Si(100)-(2×1), with one H on each dimer atom, surface Si atom (bonded to H and 2 Si; 0.1 Å above the adsorbate-free surface's top heavy atom) beside adsorbed atomic H, coverage 0.85 per nm²; r2SCAN on r2SCAN+rVV10 geometries (remark: a bond of the surface opens; less sure, as electrons probably drifted into a level that the hole pulls down); Q_Bader of Si (final state, incl. core-hole charge) -0.50 e; spin magnetic moment localised on the silicon site with the core-level vacancy present 0.16 μ_B
clean β-Si₃N₄(0001) surface, surface Si atom (bonded to 3 N, and to C of the adsorbate; 0.2 Å below the adsorbate-free surface's top heavy atom) beside intact adsorbed hexafluorobutadiene, coverage 0.67 per nm²; r2SCAN on r2SCAN+rVV10 geometries (remark: the surface is metastable, as it has a lower form; at best metastable, as a reacted form is lower); Bader charge on Si in the ground state 2.98 e; Q_Bader of Si (final state, incl. core-hole charge) 2.68 e
α-cristobalite SiO2(101) with 4.9 single silanols per nm², Si atom (in C10H28GeO2SbSi2; bonded to 3 C and Sb; one of 2 alike) of the adsorbed product of the step O-Ge(OEt)3* + Sb(SiMe3)3 → O-Ge(OEt)2(Sb(SiMe3)2)* + SiMe3(OEt) (earlier: Ge(OEt)4 binds at O-H and loses OEt as EtOH), coverage 0.61 per nm²; r2SCAN on r2SCAN+rVV10 geometries (remark: the product may have lower forms); Bader charge on Si in the ground state 2.29 e; initial-state Si 2p3/2 CLS range over like atoms (max − min) 0.09 eV
Si at an Ta site in a-TaB₂, mean over sites; r2SCAN (remark: a learned potential made the glass); Bader charge of Si 1.15 e; atoms-in-molecules (AIM) volume of Si 10.1 Å³; Si magnetic moment 0 μ_B; nearest-neighbour distance from Si 2.03 Å
hydroxylated anatase TiO2(001), with 4.7 terminal OH per nm², Si atom (bonded to 2 H and 2 Cl, and to O of the surface) of intact adsorbed SiH2Cl2, coverage 0.78 per nm²; r2SCAN on r2SCAN+rVV10 geometries (remark: the real surface's full reconstruction is left out; partly dissociated, with a bond stretched by over 18%); Bader charge on Si in the ground state 2.84 e; Q_Bader of Si (final state, incl. core-hole charge) 2.23 e; adsorbate Bader electron gain in the core-hole state (overstates charge transfer) 0.34
hydroxylated m-HfO₂(1̄11) termination (per nm²: 2.3 terminal OH, 2.3 μ-OH, 2.3 H₂O), Si atom (in C4H12NSi; bonded to 2 H and N, and to O of the surface) of the adsorbed product of the step O-H* + SiH2(NEt2)2 → O-SiH2(NEt2)* + HNEt2, coverage 0.76 per nm²; r2SCAN on r2SCAN+rVV10 geometries (remark: the product may have lower forms); Bader charge on Si in the ground state 2.89 e; Q_Bader of Si (final state, incl. core-hole charge) 2.48 e; adsorbate Bader electron gain in the core-hole state (overstates charge transfer) 0.30
Al₃Sc (Pm3̄m), Si_Sc at the (111) CTB, a mirror twin; r2SCAN (VASP); Bader charge of Si at the site nearest the fault plane -1.1 e; closest silicon–aluminum contact at the position nearest the plane of the fault 2.801 Å; distance of the Si atom from its nominal position when occupying the site nearest the fault plane 0.00 Å; Bader charge of Si far from the fault -1.4 e; minimum Si–Al distance far from the fault plane 2.670 Å; Si off-site displacement (far from the fault plane) 0.24 Å
RuAl (Pm3̄m), vacancy-mediated migration of silicon, starting from Si on Ru's site and a vacancy of Ru, whose lowest pair has Si moved to Al's site; r2SCAN; QTAIM (Bader) net atomic charge of Si at the saddle point -0.22 e; Si magnetic moment at the saddle point 0 μ_B; V_rel (saddle point) 2.5 Å³; d_min(Si-Ru) at the TS 2.36 Å; d_min(Si-Al) at the TS 2.45 Å